Simulation summary

## amorphous indium zinc oxide with an atomic In:Zn ratio of 5:1, O atom (neighbours In at 2.17 Å (which has 5 O), In at 2.20 Å (5 O), In at 2.29 Å (5 O), In at 2.45 Å (5 O); 2.4 Å from the defect) at an O vacancy (charge +2; the missing O was bonded to 3 In; nearest metals In at 2.5 Å, In at 2.6 Å, In at 2.6 Å, In at 3.4 Å and In at 3.4 Å), broadening = 1 eV, energy calibrated to expt. ZnO peak
LAK with a full core hole on r²SCAN geometries results
remark: such values missed their lab check; a learned potential made the glass
O K-edge absorption onset at a cross section of 0.25 Mb: 531.39 eV
O K-edge absorption centroid position in the 528–548 eV window: 537.72 eV
O K-edge XANES peak energy (peak 1 of 3): 533.0 eV
hν at the 2nd of 3 O K-edge absorption maxima: 536.8 eV
position of the 3rd of 3 oxygen K-edge X-ray absorption peaks: 545.2 eV

## amorphous In-Ga-Zn oxide (In:Ga:Zn = 1:4:1), O atom (neighbours Ga at 1.84 Å (which has 4 O), Ga at 1.87 Å (4 O), Ga at 2.13 Å (6 O)), defect-free, quenched sample 8, 1 eV broadening, energy scale calibrated to ZnO's measured peak
r²SCAN with a full core hole results
remark: such values missed their lab check; a learned potential made the glass
O K-edge absorption onset at a cross section of 0.25 Mb: 532.32 eV
O K-edge absorption centroid position in the 528–548 eV window: 538.70 eV
O K-edge XANES peak energy (peak 1 of 4): 534.2 eV
hν at the 2nd of 4 O K-edge absorption maxima: 536.9 eV
position of the 3rd of 4 oxygen K-edge X-ray absorption peaks: 541.2 eV
oxygen K-edge absorption peak energy (4th of 4 peaks): 544.9 eV

## amorphous phase of In-Ga-Zn-O with 2:2:1 cation stoichiometry, O atom (neighbours Ga at 1.91 Å (which has 5 O), Zn at 2.08 Å (4 O), In at 2.16 Å (6 O), In at 2.17 Å (6 O)), quenched sample no. 7, free of defects, convolved with a 1 eV broadening function, energies calibrated on the observed peak of ZnO
r²SCAN with a full core hole results
remark: such values missed their lab check; a learned potential made the glass
O K-edge absorption onset at a cross section of 0.25 Mb: 532.46 eV
O K-edge absorption centroid position in the 528–548 eV window: 538.48 eV
O K-edge XANES peak energy (peak 1 of 2): 534.8 eV
hν at the 2nd of 2 O K-edge absorption maxima: 539.4 eV

## amorphous InGaZnO4 (cooled at 270 K/ps), O atom (neighbours Ga at 1.82 Å (which has 4 O), Ga at 1.94 Å (5 O), Zn at 1.99 Å (4 O)), defect-free, quenched sample 8, 1 eV broadening, energy scale calibrated to ZnO's measured peak
r²SCAN with a full core hole results
remark: such values missed their lab check; a learned potential made the glass
O K-edge absorption onset at a cross section of 0.25 Mb: 531.93 eV
O K-edge absorption centroid position in the 528–548 eV window: 539.15 eV
O K-edge XANES peak energy (peak 1 of 4): 534.2 eV
hν at the 2nd of 4 O K-edge absorption maxima: 536.6 eV
position of the 3rd of 4 oxygen K-edge X-ray absorption peaks: 539.1 eV
oxygen K-edge absorption peak energy (4th of 4 peaks): 542.8 eV

## amorphous indium zinc oxide with an atomic In:Zn ratio of 2:1, mean spectrum of 64 random O atoms, without defects, with a broadening of 1 eV, energy calibration based on the measured peak position of ZnO
LAK with a full core hole on r²SCAN geometries results
remark: such values missed their lab check; a learned potential made the glass
O K-edge absorption onset at a cross section of 0.25 Mb: 531.47 eV
O K-edge absorption centroid position in the 528–548 eV window: 538.29 eV
photon energy at the only peak of the oxygen K-edge X-ray absorption spectrum: 533.4 eV

## amorphous Ga-Zn oxide (Ga:Zn = 2:1), O atom (neighbours Ga at 1.83 Å (which has 4 O), Ga at 1.85 Å (4 O), Zn at 1.98 Å (4 O)), defect-free, quenched sample 6, 1 eV broadening, energy scale calibrated to ZnO's measured peak
r²SCAN with half a core hole results
remark: such values missed their lab check; a learned potential made the glass
O K-edge absorption onset at a cross section of 0.25 Mb: 532.73 eV
O K-edge absorption centroid position in the 528–548 eV window: 539.27 eV
O K-edge XANES peak energy (peak 1 of 2): 537.0 eV
hν at the 2nd of 2 O K-edge absorption maxima: 542.6 eV

## amorphous phase of In-Ga-Zn-O with 3:2:1 cation stoichiometry, O atom (neighbours In at 2.03 Å (which has 7 O), In at 2.07 Å (6 O), In at 2.07 Å (6 O)), quenched sample no. 4, free of defects, convolved with a 1 eV broadening function, energies calibrated on the observed peak of ZnO
r²SCAN with half a core hole results
remark: such values missed their lab check; a learned potential made the glass
O K-edge absorption onset at a cross section of 0.25 Mb: 531.26 eV
O K-edge absorption centroid position in the 528–548 eV window: 538.65 eV
O K-edge XANES peak energy (peak 1 of 3): 532.9 eV
hν at the 2nd of 3 O K-edge absorption maxima: 539.3 eV
position of the 3rd of 3 oxygen K-edge X-ray absorption peaks: 544.3 eV

## amorphous indium gallium oxide with an atomic In:Ga ratio of 1:2, O atom (neighbours Ga at 1.84 Å (which has 4 O), Ga at 2.08 Å (5 O), In at 2.11 Å (6 O)), quenched sample no. 7, free of defects, convolved with a 1 eV broadening function, energies calibrated on the observed peak of ZnO
r²SCAN with a full core hole results
remark: such values missed their lab check; a learned potential made the glass
O K-edge absorption onset at a cross section of 0.25 Mb: 532.05 eV
O K-edge absorption centroid position in the 528–548 eV window: 538.39 eV
O K-edge XANES peak energy (peak 1 of 3): 535.0 eV
hν at the 2nd of 3 O K-edge absorption maxima: 538.1 eV
position of the 3rd of 3 oxygen K-edge X-ray absorption peaks: 541.3 eV

## amorphous gallium zinc oxide with an atomic Ga:Zn ratio of 1:1, O atom (neighbours Ga at 1.84 Å (which has 4 O), Zn at 1.90 Å (4 O), Zn at 1.96 Å (4 O)), quenched sample no. 5, free of defects, convolved with a 1 eV broadening function, energies calibrated on the observed peak of ZnO
r²SCAN with a full core hole results
remark: such values missed their lab check; a learned potential made the glass
O K-edge absorption onset at a cross section of 0.25 Mb: 532.07 eV
O K-edge absorption centroid position in the 528–548 eV window: 538.59 eV
O K-edge XANES peak energy (peak 1 of 3): 535.8 eV
hν at the 2nd of 3 O K-edge absorption maxima: 537.5 eV
position of the 3rd of 3 oxygen K-edge X-ray absorption peaks: 547.0 eV

## amorphous Ga-Zn oxide (Ga:Zn = 1:2), O atom (neighbours Ga at 1.89 Å (which has 4 O), Ga at 1.90 Å (5 O), Zn at 2.01 Å (4 O), Zn at 2.45 Å (5 O)), defect-free, quenched sample 1, 1 eV broadening, energy scale calibrated to ZnO's measured peak
LAK with a full core hole on r²SCAN geometries results
remark: such values missed their lab check; a learned potential made the glass
O K-edge absorption onset at a cross section of 0.25 Mb: 532.34 eV
O K-edge absorption centroid position in the 528–548 eV window: 538.69 eV
O K-edge XANES peak energy (peak 1 of 3): 534.3 eV
hν at the 2nd of 3 O K-edge absorption maxima: 538.3 eV
position of the 3rd of 3 oxygen K-edge X-ray absorption peaks: 545.3 eV

## amorphous In-Ga-Zn oxide (In:Ga:Zn = 10:1:1), O atom (neighbours Zn at 2.05 Å (which has 4 O), In at 2.07 Å (5 O), In at 2.22 Å (6 O), In at 2.40 Å (6 O)), defect-free, quenched sample 6, 1 eV broadening, energy scale calibrated to ZnO's measured peak
r²SCAN with a full core hole results
remark: such values missed their lab check; a learned potential made the glass
O K-edge absorption onset at a cross section of 0.25 Mb: 531.46 eV
O K-edge absorption centroid position in the 528–548 eV window: 538.38 eV
O K-edge XANES peak energy (peak 1 of 2): 533.8 eV
hν at the 2nd of 2 O K-edge absorption maxima: 537.8 eV

## amorphous indium zinc oxide with an atomic In:Zn ratio of 1:5, O atom (neighbours Zn at 1.96 Å (which has 4 O), Zn at 1.97 Å (4 O), Zn at 2.09 Å (5 O), In at 2.10 Å (5 O)), quenched sample no. 4, free of defects, convolved with a 1 eV broadening function, energies calibrated on the observed peak of ZnO
r²SCAN with half a core hole results
remark: such values missed their lab check; a learned potential made the glass
O K-edge absorption onset at a cross section of 0.25 Mb: 531.57 eV
O K-edge absorption centroid position in the 528–548 eV window: 539.07 eV
O K-edge XANES peak energy (peak 1 of 4): 534.2 eV
hν at the 2nd of 4 O K-edge absorption maxima: 537.6 eV
position of the 3rd of 4 oxygen K-edge X-ray absorption peaks: 542.9 eV
oxygen K-edge absorption peak energy (4th of 4 peaks): 545.7 eV

## amorphous phase of In-Ga-Zn-O with 4:2:3 cation stoichiometry, O atom (neighbours Zn at 1.91 Å (which has 4 O), In at 2.11 Å (5 O), In at 2.14 Å (6 O), Zn at 2.26 Å (5 O)), quenched sample no. 5, free of defects, convolved with a 1 eV broadening function, energies calibrated on the observed peak of ZnO
LAK with a full core hole on r²SCAN geometries results
remark: such values missed their lab check; a learned potential made the glass
O K-edge absorption onset at a cross section of 0.25 Mb: 531.48 eV
O K-edge absorption centroid position in the 528–548 eV window: 538.54 eV
O K-edge XANES peak energy (peak 1 of 2): 534.0 eV
hν at the 2nd of 2 O K-edge absorption maxima: 540.3 eV

## amorphous phase of In-Ga-Zn-O with 2:3:1 cation stoichiometry, O atom (of a hydroxyl; neighbours Ga at 1.91 Å (which has 5 O), In at 2.16 Å (6 O); H at 0.979 Å; 0.98 Å from the defect) at interstitial H (charge +1; as a hydroxyl; nearest metals Ga at 2.4 Å, Ga at 2.7 Å, In at 2.7 Å, Zn at 2.8 Å and Ga at 2.9 Å), broadening = 1 eV, energy calibrated to expt. ZnO peak
r²SCAN with half a core hole results
remark: such values missed their lab check; a learned potential made the glass
O K-edge absorption onset at a cross section of 0.25 Mb: 533.86 eV
O K-edge absorption centroid position in the 528–548 eV window: 540.29 eV
O K-edge XANES peak energy (peak 1 of 3): 535.4 eV
hν at the 2nd of 3 O K-edge absorption maxima: 539.3 eV
position of the 3rd of 3 oxygen K-edge X-ray absorption peaks: 544.5 eV

## amorphous In-Ga oxide (In:Ga = 2:1), O atom (neighbours Ga at 1.87 Å (which has 5 O), In at 2.07 Å (6 O), In at 2.07 Å (5 O)), defect-free, quenched sample 8, 1 eV broadening, energy scale calibrated to ZnO's measured peak
r²SCAN with half a core hole results
remark: such values missed their lab check; a learned potential made the glass
O K-edge absorption onset at a cross section of 0.25 Mb: 532.05 eV
O K-edge absorption centroid position in the 528–548 eV window: 539.08 eV
O K-edge XANES peak energy (peak 1 of 3): 534.5 eV
hν at the 2nd of 3 O K-edge absorption maxima: 540.7 eV
position of the 3rd of 3 oxygen K-edge X-ray absorption peaks: 546.8 eV

## amorphous phase of In-Ga-Zn-O with 1:1:2 cation stoichiometry, O atom (of a hydroxyl; neighbours Ga at 1.85 Å (which has 4 O), In at 2.16 Å (5 O); H at 0.990 Å; 0.99 Å from the defect) at interstitial H (charge +1; as a hydroxyl; nearest metals Ga at 2.4 Å, Ga at 2.6 Å, In at 2.8 Å, Zn at 3.1 Å and In at 3.3 Å), broadening = 1 eV, energy calibrated to expt. ZnO peak
r²SCAN with a full core hole results
remark: such values missed their lab check; a learned potential made the glass
O K-edge absorption onset at a cross section of 0.25 Mb: 533.68 eV
O K-edge absorption centroid position in the 528–548 eV window: 539.45 eV
O K-edge XANES peak energy (peak 1 of 2): 535.2 eV
hν at the 2nd of 2 O K-edge absorption maxima: 538.9 eV